Simulation summary

GaBAl6N8 (F-43m)
functional: DFT (PBEsol)
excess enthalpy over a mechanical mixture of P-43m GaAl3N4 and P-43m BAl3N4: 39.80 meV/atom
harmonic mean of the directional hole effective masses: 0.647 mₑ